With PET-OMAD-S (machine-learned potential), we obtain for tetragonal KLiTe (P4/nmm) an elastic tensor component C44 of 11.13 GPa, a ν (Hill average) of 0.243, a polycrystalline longitudinal elastic wave velocity v_l of 3.284 km s⁻¹, an isotropic aggregate V_S of 1.914 km s⁻¹ and a Debye temperature from elastic constants of 205.7 K. Calculations on NbRuNiAl (P4mm) with MACE-MPA-0 (machine-learned potential) yield an elastic tensor component C44 of 69.51 GPa, a ν (Hill average) of 0.362, a polycrystalline longitudinal elastic wave velocity v_l of 5.783 km s⁻¹, an isotropic aggregate V_S of 2.690 km s⁻¹ and a Debye temperature from elastic constants of 371.6 K. Calculations on Ca2ZnN2 (I4/mmm) with PBEsol yield an elastic tensor component C44 of 28.60 GPa, a ν (Hill average) of 0.269, a polycrystalline longitudinal elastic wave velocity v_l of 6.423 km s⁻¹, an isotropic aggregate V_S of 3.611 km s⁻¹ and a Debye temperature from elastic constants of 477.6 K. With PBEsol, we obtain for cubic LiCu2Si (Fm-3m) an elastic tensor component C44 of 106.2 GPa, a ν (Hill average) of 0.277, a polycrystalline longitudinal elastic wave velocity v_l of 5.851 km s⁻¹, an isotropic aggregate V_S of 3.250 km s⁻¹ and a Debye temperature from elastic constants of 477.6 K. With PET-OMAD-S (machine-learned potential), we obtain for tetragonal sodium iron arsenide (NaFeAs) (P4/nmm) an elastic tensor component C44 of 25.46 GPa, a ν (Hill average) of 0.237, a polycrystalline longitudinal elastic wave velocity v_l of 4.251 km s⁻¹, an isotropic aggregate V_S of 2.495 km s⁻¹ and a Debye temperature from elastic constants of 319.3 K. Calculations on cubic Li2PtSb (F-43m) with PBEsol yield an elastic tensor component C44 of 62.88 GPa and a ν (Hill average) of 0.336. Calculations on trigonal TaNbC (P3m1) with MACE-MPA-0 (machine-learned potential) yield an elastic tensor component C44 of 80.10 GPa, a ν (Hill average) of 0.322, a polycrystalline longitudinal elastic wave velocity v_l of 5.922 km s⁻¹, an isotropic aggregate V_S of 3.036 km s⁻¹ and a Debye temperature from elastic constants of 421.1 K. Calculations on SrZnSbF (P4/nmm) with PBEsol yield an elastic tensor component C44 of 3.45 GPa and a ν (Hill average) of 0.393.